Compound & Space group & Case & Method & Remark & Result \\
\hline
ordered SrMgZn0.5Hg1.5Si2 & Pm, No. 6 & - & HSE06 & - & calculated bandgap 0.00 eV \\
C22H18N4O6S2 & P21/c & +0.5% uniaxial strain along [100] & rVV10 & - & directional harmonic mean hole mass ⟨1/mh*⟩⁻¹ 3.469 mₑ; E_strain 0.047 meV atom⁻¹; applied uniaxial stress (σ > 0 for tension) 0.213 GPa \\
Au4Cu3Hg & I4/mmm, No. 139 & - & LDA & doubtful & near-Fermi-level density of states (DOS, window half-width ≈ 0.2 eV) 0.335 states/eV per atom \\
BaMg4GeSi2 & P4/mmm, No. 123 & - & HSEsol & - & near-Fermi-level density of states (DOS, window half-width ≈ 0.2 eV) 0.091 states/eV per atom \\
VNi & P4/nmm, No. 129 & - & PET-OMat-S (machine-learned potential) & - & cell volume per atom 12.0 Å³ per atom \\
ordered Zn2.5Cd0.5BPO7 & P1, No. 1 & - & HSE06 & - & calculated minimum direct energy gap 5.055 eV; directional harmonic mean hole mass ⟨1/mh*⟩⁻¹ 1.980 mₑ \\
Mg3Zn3S4Se2 & P3m1, No. 156 & under uniaxial strain of +1% in the [1-100] direction & HSE06 & - & electron band mass 0.21 mₑ \\
YScFe2CGe2 & Cm & - & r2SCAN & - & cell volume per atom 15.2 Å³ per atom \\
Mg3TiRh4 & P4/mmm & - & r2SCAN & - & E_form -0.70 eV per atom \\
La2Pd4Pt2Al & C2/m, No. 12 & under uniaxial strain of +3.6% in the [001] direction & PBEsol & - & cell volume per atom 18.7 Å³ per atom \\
Ca3Ag2Ga & P4/mmm & +1% biaxial strain in the (100) plane & rev-vdW-DF2 & - & calculated bandgap 0.00 eV \\
Cr5PtPdNi3 & Amm2, No. 38 & - & r2SCAN & doubtful & cell volume per atom 12.9 Å³ per atom \\
Ta2CoCu & I4/mmm, No. 139 & - & HSE06 & - & E_form 0.22 eV per atom \\
AgAuPbO2 & C2/c & - & MACE-MPA-0 (machine-learned potential) & - & modulus of rigidity (Hill average) 12.98 GPa; Hill-averaged Young's modulus 35.18 GPa; Hill-averaged Poisson ratio 0.355; polycrystalline longitudinal sound velocity 2.438 km s⁻¹; polycrystalline shear wave velocity 1.155 km s⁻¹; ΘD (elastic) 146.1 K \\
LaLiCdAs2 & P3m1, No. 156 & - & r2SCAN & - & calculated bandgap 1.17 eV \\
ordered Mg0.25Cd0.75Se0.75Te0.25 & Amm2, No. 38 & - & r2SCAN & - & directional harmonic mean hole mass ⟨1/mh*⟩⁻¹ 0.290 mₑ; modulus of rigidity (Hill average) 15.30 GPa; Hill-averaged Young's modulus 41.47 GPa; Hill-averaged Poisson ratio 0.355; polycrystalline longitudinal sound velocity 3.668 km s⁻¹ \\
Mg2N & R-3m & - & rev-vdW-DF2 & - & near-Fermi-level density of states (DOS, window half-width ≈ 0.2 eV) 0.275 states/eV per atom; avg. Fermi velocity vF 5.837 10⁵ m/s \\
Ni5Al3 & P3m1, No. 156 & - & r2SCAN & - & polycrystalline shear wave velocity 3.126 km s⁻¹; ΘD (elastic) 455.6 K \\
BaCa5O6 & C2/m, No. 12 & - & r2SCAN & doubtful & electron band mass 0.56 mₑ \\
C5H6N2O5 & P-1, No. 2 & - & r2SCAN+rVV10 & doubtful & electron band mass 5.31 mₑ \\
ordered Pd2AgZn0.5Hg0.5 & P4/mmm, No. 123 & - & WC & - & near-Fermi-level density of states (DOS, window half-width ≈ 0.2 eV) 0.257 states/eV per atom \\
CoPtSi2 & Pmc21, No. 26 & - & PBEsol & - & cell volume per atom 13.1 Å³ per atom \\
Sn2Cd3S3Se2 & Imm2, No. 44 & - & MACE-MPA-0 (machine-learned potential) & without LO-TO splitting & ω_max(Γ) 231 cm⁻¹ \\
Mn2FeAs & F-43m, No. 216 & - & LDA & - & magnetization M 0.74 μB per atom \\